Simulation summary

| compound | system | theory | remark | molecular adsorption energy (negative if bound) [eV] |
|---|---|---|---|---|
| methyl-functionalized amorphous SiO2 (model of SiOCH) with 2.8 Si-CH3/nm² and 1.4 OH/nm² | tricarbonyl(trimethylenemethane)ruthenium adsorbed on a full inhibitor layer of (dimethylamino)dimethyl(octyl)silane (bound by SiMe2(nOct)(NMe2) + H* → SiC10H23* + C2H7N; 0.7 per nm²), 1.45 nm² cell | ωB97M-V//r²SCAN+rVV10 | not checked against measurements; one patch of a glass that a learned potential made; the slab may have a lower form | -0.59 |
| bare (0001) face of ruthenium | HfCl4 adsorbed on a full inhibitor layer of butanal (bound by butanal → C4H7O* + ½ H2; 3.8 per nm²), 1.57 nm² cell | optB88-vdW//r²SCAN+rVV10 | not checked against measurements; it binds more strongly between the inhibitors | -0.60 |
| amorphous Si3N4 with 4.3×10¹⁴ cm⁻² NH2 and 4.3×10¹⁴ cm⁻² NH | methoxo(methyl)bis(methylcyclopentadienyl)hafnium adsorbed, 1.16 nm² cell | HSE06-D3(BJ)//r²SCAN+rVV10 | not checked against measurements; one patch of a glass that a learned potential made; the slab has a lower form | -1.20 |
| bare (110) face of tungsten | Mo(C6H6)2 adsorbed on a full inhibitor layer of butanethiol (bound by BuSH → C4H9* + S* + ½ H2; 2.7 per nm²), less one molecule per cell,, 1.48 nm² cell | optB88-vdW//r²SCAN+rVV10 | not checked against measurements; a structure isn't fully relaxed; the inhibitors move aside, over an unknown barrier | -2.66 |